First-principles data

Calculations on vacant O site near the junction of Si4O5N2 with the (001) surface of Si (0.6 Å deep in the a-Si4O5N2 layer measured from interface 1, bonded to 2 Si) with HSE06 hybrid DFT (remark: one site in one model; one charge is only metastable; this method missed its lab check) yield a transition level above valence band of amorphous Si4O5N2 (+2/0) of 2.12 eV, a transition level below conduction band of amorphous Si4O5N2 (+2/0) of 3.88 eV, a transition level above valence band of Si (+1/0) of -0.62 eV, a transition level below conduction band of Si (+1/0) of 1.75 eV, a transition level above valence band of amorphous Si4O5N2 (+1/0) of 1.85 eV and a transition level below conduction band of amorphous Si4O5N2 (+1/0) of 4.15 eV.